Computed values

Crystal  Case  Functional  Remark  Shortest C-Al distance (adsorbate C, surface Al) [angstrom]  Shortest O-Al distance (adsorbate O, surface Al) [angstrom]  Longest C-C bond length in the adsorbate [angstrom]  d_max(C-O) within the adsorbate [angstrom]
acac adsorbed on Al-terminated θ-CuAl2(001) precovered with 10.9 Al per nm²  1.83 nm² cell, acac: acetylacetonate  rev-vdW-DF2  the surface itself rearranges; the layer rearranges into a higher form than its reference, and a lower one may exist  2.05  1.86  1.51  1.54